Hf3NbN4 (C2/c) / PET-MAD-S 1.6 (machine-learned potential) / atomic volume: 11 Å³ per atom
antiperovskite Mn3InC / RPBE / calculated VBM–CBM gap: 0.0 eV
La2MoSbSe2 (P-4m2), P = 1 GPa / DFT-LDA / atomic volume: 25 Å³ per atom
Ti3V2Si3 (P63/mcm), -3% biaxial strain in the (10-10) plane / DFT (PBEsol) / electronic density of states near the Fermi level (within about 0.4 eV): 0.634 states/eV per atom / E_strained − E_unstrained: 28.39 meV atom⁻¹ / mean in-plane normal stress in the tension-positive convention: -11.40 GPa
MnI2 (manganese(II) iodide), two-dimensional crystal, uniaxially strained by -1% along a shortest lattice vector / DFT (PBEsol) / lattice parameter along the a axis: 4.003 Å / cell length b: 7.061 Å / average nearest-neighbor distance: 2.838 Å / vertical distance between the top and bottom atoms: 3.271 Å / minimum distance from I to its nearest neighbors: 2.838 Å / distance from I to its farthest first-shell neighbor: 2.871 Å
Sb4SeTe5 (R-3m), under biaxial strain of -1.5% in the (001) plane / PET-OMat-S+D3(BJ) (machine-learned potential) / E_strained − E_unstrained: 0.794 meV atom⁻¹ / mean in-plane normal stress in the tension-positive convention: -0.445 GPa
2H-tungsten diselenide, +4.5% equibiaxial strain in (0001), other strain components zero / PBE+D3(BJ) / wavenumber of the lowest-lying optical phonon at the Brillouin zone centre (negative if imaginary): 21.84 cm⁻¹
alpha-cesium antimony chloride (P321), under biaxial strain of -0.75% in the (11-20) plane / DFT (PBE) / orientationally averaged effective hole mass (harmonic average): 0.958 m_0 / E_strained − E_unstrained: 0.325 meV atom⁻¹ / mean in-plane normal stress in the tension-positive convention: -0.134 GPa
magnesium manganese nitride Mg2Mn2N (P4/mmm) / DFT (PBE) / electronic density of states near the Fermi level (within about 0.4 eV): 0.651 states/eV per atom / maximum local spin moment: 3.723 μ_B
rutile tantalum dioxide / DFT (PBEsol) / electronic density of states near the Fermi level (within about 0.2 eV): 0.414 states/eV per atom
lanthanum manganese silicide LaMn3Si2 (P6/mmm) / SevenNet-l3i5 (machine-learned potential) / atomic volume: 16 Å³ per atom
platinum nickel tin silicide PtNi3SnSi (P3m1) / SevenNet-l3i5 (machine-learned potential) / elastic modulus C11: 176.5 GPa / elastic modulus C12: 273.6 GPa / elastic modulus C13: 126.5 GPa / elastic modulus C33: 129.2 GPa / elastic modulus C44: -37.34 GPa
MoVSSe3 (P3m1) / PBE+D3(BJ) / lattice parameter along the a axis: 3.249 Å / c-axis length: 12.32 Å / ρ: 6.131 g/cm3 / average nearest-neighbor distance: 2.457 Å / minimum distance from V to its nearest neighbors: 2.343 Å / distance from V to its farthest first-shell neighbor: 2.496 Å
magnesium manganese oxide Mg4MnO5 (R-3m), +0.8% [0001] uniaxial strain / MACE-MPA-0 (machine-learned potential) / atomic volume: 10 Å³ per atom
SnSi2CGe2 (P3m1) / hybrid DFT (HSE06) / calculated VBM–CBM gap: 0.0 eV
InNbO4 (indium niobate) (Pban) / DFT (PBE) / ρ: 6.348 g/cm3 / average nearest-neighbor distance: 1.939 Å / lattice parameter along the a axis: 5.088 Å / cell length b: 5.516 Å / c-axis length: 5.065 Å / average In-site bond length (4 nearest neighbors): 2.150 Å